DFT results

Crystal & Space group & Method & Result \\
\hline
CaFe2O4-type BaLa$_{2}$O$_{4}$ & - & r2SCAN & average volume per atom 17.9 Å3/atom \\
(110)-oriented cuspidine-type Gd$_{4}$Ga$_{2}$O$_{9}$ surface & - & r2SCAN & surface formation energy 1.12 J/m^2 \\
RuPt$_{8}$Ga$_{7}$Sn$_{8}$ & F-43m & r2SCAN & compression modulus 120 GPa \\
(30-1)-oriented ordered Mg$_{1.5}$Zn$_{0.5}$Au$_{3}$ surface & P2$_{1}$/m & r2SCAN & surface formation energy 0.91 J/m^2 \\